Calculated properties

## surface-hydroxylated m-HfO$_2$($\bar{1}$11) (2.3 OH_t and 2.3 OH_br per nm²), surface Hf atom (bonded to 5 O, and to O of the adsorbate; 1.6 Å below the adsorbate-free surface's top heavy atom) beside intact adsorbed CF3COOH, 0.76 nm⁻² coverage
PBEsol ΔSCF on r2SCAN+rVV10 geometries results
remark: its lab check passed, but had no case like this; its calibration, in a metal, may not carry over; at best metastable, as a reacted form is lower; a bond of the surface opens; less sure for a transition metal in a compound
Hf 4f7/2 BE (vs. E$_{vac}$ of the adsorbate-free surface, one-point calibration to experiment): 20.92 eV

## α-cristobalite SiO$_2$(101) with OSiMe3 and OH coverages of 2.4 and 2.4 nm⁻², Hf atom (in Cl3Hf; bonded to 3 Cl, and to O of the surface) of the adsorbed product of the step O-H* + HfCl4 → O-HfCl3* + HCl, 0.61 nm⁻² coverage
PBEsol ΔSCF on r2SCAN+rVV10 geometries results
remark: its lab check passed, but had no case like this; one of several forms of this termination; its calibration, in a metal, may not carry over; the product may have lower forms; less sure for a transition metal in a compound
Hf 4f7/2 BE (vs. E$_{vac}$ of the adsorbate-free surface, one-point calibration to experiment): 22.31 eV

## Si(100)-(2×1), with one H on each dimer atom, Hf atom (in Br3Hf; bonded to 3 Br, and to Si of the surface) of the adsorbed product of the step Si-H* + HfBr4 → Si-HfBr3* + HBr, coverage 0.85 per nm²
r2SCAN ΔSCF on r2SCAN+rVV10 geometries results
remark: its lab check passed, but had no case like this; its calibration, in a metal, may not carry over; the product may have lower forms; less sure, as electrons probably drifted into a level that the hole pulls down; less sure for a transition metal in a compound
Hf 4f7/2 BE (vs. E$_{vac}$ of the adsorbate-free surface, one-point calibration to experiment): 21.55 eV

## a-Si$_3$N$_4$ with 4.3 NH$_2$/nm² and 4.3 NH/nm², Hf atom (bonded to 4 N, and to N of the surface) of intact adsorbed Hf(NMe2)4, 0.86 nm⁻² coverage
HSE06 ΔSCF on r2SCAN+rVV10 geometries results
remark: its lab check passed, but had no case like this; one small patch, and a learned potential made the glass; the surface is metastable, as it has a lower form; its calibration, in a metal, may not carry over; a bond of the surface opens; less sure for a transition metal in a compound
Hf 4f7/2 BE (vs. E$_{vac}$ of the adsorbate-free surface, one-point calibration to experiment): 20.07 eV

## bare Ge(100) p(2×2) surface with tilted dimers, Hf atom (in C6H18HfN3; bonded to 3 N, and to 2 Ge of the surface) of the adsorbed product of the step Hf(NMe2)4 → Hf(NMe2)3* + NMe2*, 0.78 nm⁻² coverage
HSE06 ΔSCF on r2SCAN+rVV10 geometries results
remark: its lab check passed, but had no case like this; its calibration, in a metal, may not carry over; the product may have lower forms; less sure, as electrons probably drifted into a level that the hole pulls down; less sure for a transition metal in a compound
Hf 4f7/2 BE (vs. E$_{vac}$ of the adsorbate-free surface, one-point calibration to experiment): 20.63 eV